First-principles data

crystal & space group & system & functional & remark & ΔEf [eV] \\
\hline
CaF8Zn3 & Cm & neutral fluorine self-interstitial, 36-atom supercell, referenced to the pure elements & r2SCAN & - & 0.4 \\
ordered In0.5Al0.5S & Pnma & neutral aluminum-on-indium antisite, 32-atom supercell, referenced to the pure elements & rVV10 & - & 0.6 \\
Hf6N8Sc & Fm-3m & neutral scandium-on-hafnium antisite, 30-atom supercell, referenced to the pure elements & PBEsol & - & -0.1 \\
gallium tantalate & Pnc2 & neutral gallium monovacancy, 24-atom supercell, referenced to the pure elements & r2SCAN & - & 9.8 \\
HfO8SnZn4 & P2/m & neutral interstitial hydrogen, 28-atom supercell, referenced to the pure elements & MACE-MPA-0 (machine-learned potential) & - & -0.4 \\
LaTe2S & - & neutral Te vacancy in a sheet, 32-atom cell, from the pure elements & PBEsol & doubtful & 0.7 \\
AuSbTe2 & Cmmm & neutral tellurium-on-antimony antisite, 32-atom supercell, referenced to the pure elements & rev-vdW-DF2 & - & -0.1 \\
Au3Bi2Na2Rb & R-3m & neutral rubidium monovacancy, 32-atom supercell, referenced to the pure elements & PBEsol+D3(BJ) & doubtful: it includes the strain energy of another functional's geometry & 2.4 \\
Ga2NiRhSr & I-4m2 & neutral interstitial carbon, 25-atom supercell, referenced to the pure elements & HSE06 & doubtful: it includes the strain energy of another functional's geometry & 2.4 \\
Sr3CaAl8 & Cm & neutral Sr vacancy (next to 12 Al, 3 Ca and 1 Sr), 36-atom cell, from the pure elements & r2SCAN+SOC & doubtful: it includes the strain energy of another functional's geometry & 2.0 \\
Ti4MoNi & P4/mmm & neutral Mo vacancy, 24-atom cell, from the pure elements & MACE-MPA-0 (machine-learned potential) & - & 1.5 \\
ordered Ta0.5Nb0.5C & P-1 & neutral carbon monovacancy (site 3 of 5), 32-atom supercell, referenced to the pure elements & r2SCAN & - & 0.7 \\
Bi2InPd7Te2 & I4/mmm & neutral palladium monovacancy (10-fold site), 24-atom supercell, referenced to the pure elements & r2SCAN+SOC & doubtful: it includes the strain energy of another functional's geometry & 1.0 \\
CNZr6 & P-31c & neutral nitrogen self-interstitial, 32-atom supercell, referenced to the pure elements & PET-OMat-S (machine-learned potential) & - & -3.9 \\
Ag4Al5Ni & Pm & neutral aluminum monovacancy (site 4 of 5), 40-atom supercell, referenced to the pure elements & MACE-MPA-0 (machine-learned potential) & - & 0.7 \\
Ag2MgSn & P4/mmm & neutral tin-on-silver antisite, 32-atom supercell, referenced to the pure elements & r2SCAN & - & 0.8 \\
ordered Cd0.25Zn0.75Te & P-4m2 & neutral interstitial hydrogen, 32-atom supercell, referenced to the pure elements & r2SCAN+D3(BJ)-ATM+SOC & doubtful: it includes the strain energy of another functional's geometry & 2.0 \\
HfZr2NbN4 & I-4m2 & neutral Nb-on-Zr antisite (site 1 of 2), 32-atom cell, from the pure elements & rMS-RPBEl & doubtful: it includes the strain energy of another functional's geometry & 1.5 \\
ScPd5S & P4/mmm & neutral Sc-on-Pd antisite (12-fold site), 28-atom cell, from the pure elements & OFR2 & doubtful: it includes the strain energy of another functional's geometry & 0.2 \\
Al3Y3Zn2 & Cmcm & neutral yttrium monovacancy (next to 5 Al, 6 Y and 4 Zn), 48-atom supercell, referenced to the pure elements & PBEsol & - & 2.7 \\
LaRuSn & C2/m & neutral ruthenium monovacancy, 36-atom supercell, referenced to the pure elements & HSE06 & doubtful: it includes the strain energy of another functional's geometry & 0.5 \\
LiS2Sb & R-3 & neutral sulfur monovacancy (5-fold site), 48-atom supercell, referenced to the pure elements & PET-MAD-S 1.6 (machine-learned potential) & - & 1.8 \\
BaPt2Sb2 & C2/m & neutral antimony monovacancy (4-fold site), 40-atom supercell, referenced to the pure elements & HSE06 & doubtful: it includes the strain energy of another functional's geometry & 1.3 \\
InNi3Se2Sn & R-3m & neutral selenium monovacancy, 28-atom supercell, referenced to the pure elements & HSE06 & doubtful: it includes the strain energy of another functional's geometry & 2.6 \\
AgPd2Zn & P4/mmm & neutral silver monovacancy, 32-atom supercell, referenced to the pure elements & r2SCAN & - & 1.4 \\
InN7Sc6 & R-3 & neutral interstitial hydrogen, 28-atom supercell, referenced to the pure elements & r2SCAN & - & 1.5 \\
Au12AgIn3 & Amm2 & neutral Au-on-In antisite (site 2 of 2), 32-atom cell, from the pure elements & PBEsol & - & 0.5 \\
InGa4AlSb6 & Cm & neutral Sb vacancy (site 1 of 4), 36-atom cell, from the pure elements & HSE06 & doubtful: it includes the strain energy of another functional's geometry & 3.0 \\
In4GaAl3N8 & Pm & neutral In vacancy (site 4 of 4), 32-atom cell, from the pure elements & PET-OMat-S (machine-learned potential) & - & 5.8 \\
AsPtSb & P2_13 & neutral platinum-on-arsenic antisite, 48-atom supercell, referenced to the pure elements & optB88-vdW & doubtful: it includes the strain energy of another functional's geometry & 1.6 \\
AuGa2Se4 & P-42m & neutral gallium-on-gold antisite, 28-atom supercell, referenced to the pure elements & HSE06 & doubtful: it includes the strain energy of another functional's geometry & -2.6 \\
Mg3Pt2Zr & Pmc2_1 & neutral magnesium monovacancy (next to 8 Mg, 5 Pt and 2 Zr), 24-atom supercell, referenced to the pure elements & r2SCAN+D3(BJ)-ATM & - & 2.2 \\